DFT results

Q: What does r²SCAN give for CoRuIr<sub>6</sub> (P4/mmm, No. 123) (remark: metallic, and in good metals electrons carry most of the heat)?
A: The B/G ratio is 1.56, the longitudinal wave velocity is 5.67 km s⁻¹, the sound velocity v<sub>T</sub> (shear mode) is 3.33 km s⁻¹, the Debye-averaged speed of sound is 3.70 km s⁻¹, the θ<sub>D</sub> is 459 K and the minimum phonon thermal conductivity is 1.2 W/(m·K).